HSE06 hybrid DFT run on substitutional P on the Si site with added H near the SiO2/Si(001) interface, 2.7 Å into the Si from interface 1 (remark: one site in one model; its depth differs with its charge) finished: net spin magnetic moment in charge state +1 = 1 Bohr magnetons, largest atomic Hirshfeld spin population, on Si, charge state +1 = 0.43 Bohr magnetons
r2SCAN meta-GGA run on TiAl in P4/mmm, L10 structure, in shear on (001) along [110], other stresses relaxed (remark: not checked against measurements; run without spin, though a magnetic state lies lower at the highest stress; approximate; only a few wavevectors were tested) finished: true stress at the onset of the first instability (soft phonon mode) = 17.1 GPa, engineering shear strain γ at first instability = 18.8 %
one-shot HSE06 on r²SCAN+rVV10 orbitals and geometries run on free-standing GeO2 in the rutile structure (P42/mnm, (110) slab, thickness = 6 cation layers), 2×1 cell, bare, doped with 1 Si for Ge per 36 Å² cell, dopants in the second cation layer (remark: not checked against measurements; the k-mesh can miss a band edge) finished: ionization potential (IP) at the face nearest the dopants = 9.14 eV, ionisation potential of the surface furthest from the dopants = 9.07 eV, electron affinity (EA) at the face closest to the dopants = 5.75 eV, electron affinity of the far surface = 5.68 eV, calculated band gap Eg (counting any surface states) = 3.39 eV
PBEsol at r²SCAN's lattice run on zinc-blende SiGe, O at an interstitial site next to O at an interstitial site, an ordered alloy, charge 0, Cs symmetry, local vibrational mode: the 2nd highest of 7, mainly a stretch of Si-O finished: harmonic mode frequency ω (64-site supercell, Brillouin zone sampled at one point) = 884 1/cm